First-principles data

1. non-polar orthorhombic (Pbcn) HfO2 with Sb on 18.8% of the cation sites and compensating vacancies on 4.69% of the O sites, stress-free, one quasi-random Hf26Sb6O61 cell: r2SCAN+rVV10 (remark: not checked against measurements) total energy difference with respect to the polar Pca2_1 polymorph 39.0 meV per formula unit
2. Zn-doped monoclinic ZrO2 (P21/c) with Zn on 9.38% of cation sites and charge-compensating vacancies on 4.69% of O sites, stress-free, one quasi-random Zr29Zn3O61 cell: GGA-PBEsol (remark: not checked against measurements) total energy difference with respect to the polar Pca2_1 polymorph -44.6 meV per formula unit
3. antipolar orthorhombic (Pbca) HfO2 with Si on 6.25% of the cation sites and uncompensated vacancies on 1.56% of the O sites, stress-free, one quasi-random Hf30Si2O63 cell: DFT-LDA (remark: not checked against measurements) total energy difference with respect to the polar Pca2_1 polymorph 2.0 meV per formula unit
4. Gd-doped monoclinic HfO2 (P21/c) with Gd on 12.5% of cation sites and charge-compensating vacancies on 3.12% of O sites, stress-free, one quasi-random Hf28Gd4O62 cell: DFT-LDA (remark: not checked against measurements) total energy difference with respect to the polar Pca2_1 polymorph -18.3 meV per formula unit
5. m-ZrO2 (space group P21/c) with substitutional Y at 12.5% and Ti at 6.25% of cation sites plus charge-compensating vacancies at 3.12% of O sites, stress-free, one quasi-random Zr26Y4Ti2O62 cell: r2SCAN meta-GGA (remark: not checked against measurements; the polar phase is strongly distorted) total energy difference with respect to the polar Pca2_1 polymorph -26.9 meV per formula unit
6. Al/Ta-codoped HfO2 in the antipolar Pbca phase, 12.5 cation% Al and 12.5 cation% Ta, stress-free, one quasi-random Hf24Al4Ta4O64 cell: r2SCAN+rVV10 (remark: not checked against measurements) total energy difference with respect to the polar Pca2_1 polymorph 16.5 meV per formula unit
7. m-HfO2 (space group P21/c) with substitutional Gd at 12.5% and Ti at 6.25% of cation sites plus charge-compensating vacancies at 3.12% of O sites, stress-free, one quasi-random Hf26Gd4Ti2O62 cell: r2SCAN meta-GGA (remark: not checked against measurements; the polar phase is strongly distorted) total energy difference with respect to the polar Pca2_1 polymorph -31.4 meV per formula unit
8. non-polar orthorhombic (Pbcn) HfO2 with Lu on 6.25% of the cation sites and Ta on 6.25% of the cation sites, stress-free, one quasi-random Hf28Lu2Ta2O64 cell: DFT-LDA (remark: not checked against measurements) total energy difference with respect to the polar Pca2_1 polymorph 117.6 meV per formula unit
9. tetragonal P42/nmc ZrO2 with Sr substituting 9.38% of the cation sites and charge-compensating vacancies on 4.69% of the O sites, stress-free, one quasi-random Zr29Sr3O61 cell: HSE06 on r2SCAN+rVV10 geometries (remark: the same calculation in r2SCAN+rVV10 missed its lab check; the tetragonal cell is distorted, and is tetragonal only on average; nearer to cubic than to tetragonal) total energy difference with respect to the polar Pca2_1 polymorph -69.3 meV per formula unit
10. Lu/Ta co-doped tetragonal ZrO2 (P42/nmc) with 3.12% Lu and 3.12% Ta on the cation sites, stress-free, one quasi-random Zr30LuTaO64 cell: HSE06 on r2SCAN+rVV10 geometries (remark: the same calculation in r2SCAN+rVV10 missed its lab check) total energy difference with respect to the polar Pca2_1 polymorph 31.0 meV per formula unit
11. Te-doped Pbcn HfO2 (3.12 cat.% Te), stress-free, one quasi-random Hf31TeO64 cell: HSE06 on r2SCAN+rVV10 geometries (remark: not checked against measurements) total energy difference with respect to the polar Pca2_1 polymorph 2.3 meV per formula unit
12. vacancy-compensated N-doped HfO2 (monoclinic, P21/c) with 9.38% N on anion sites and 4.69% vacancies on O sites, stress-free, Hf32O55N6 cell: HSE06 on r2SCAN+rVV10 geometries (remark: not checked against measurements) total energy difference with respect to the polar Pca2_1 polymorph -62.0 meV per formula unit